First-principles data

Q: What does HSE06 give for monoclinic AgBSe2 [#15]?
A: The calculated bandgap is 1.70 eV.

Q: What does PBEsol+DMFT give for tetragonal CoIr2Pd2 [#139]?
A: The calculated bandgap is 0.00 eV.

Task: estimate the HSE06 result for Ba4GeTeIBr [Imma] (Imma order with 100% unlike pairs).
Answer: calculated bandgap 0.43 eV

Q: What does BLYP give for orthorhombic FeSnPb [#46] (non-spin-polarized)?
A: The calculated bandgap is 0.00 eV.